Simulation summary

r²SCAN gives a Ga atom (bonded to 5 O; to 4 O without the defect; 3.14 Å from the defect) at an O vacancy (charge +2; the missing O was bonded to 2 In and 2 Zn; nearest metals Zn at 2.0 Å, In at 2.2 Å, In at 2.5 Å, Zn at 2.6 Å and Ga at 3.1 Å) in amorphous InGaZnO4 (remark: such values missed their lab check; a learned potential made the glass; includes a lasting rearrangement of the glass) a ⁷¹Ga quadrupolar coupling constant C_Q of 13.5 MHz and a quadrupolar asymmetry of 0.75. GGA-PBEsol predicts that SiO2(101)-supported Cu_6 (α-cristobalite phase, 2.4 –OSiMe3 and 2.4 –OH per nm² of surface) (lowest-energy structure found, unreacted with the surface) (remark: the same calculation in r2SCAN+rVV10 missed its lab check; an atom lies within the surface; may include a change of the surface itself; includes the cost of raising sunken adatoms to the surface) has a per-atom dissociation energy of the supported cluster into isolated adatoms of 1.84 eV and a reaction energy for cluster(N) → cluster(N−1) + isolated adatom, all adsorbed of 2.59 eV.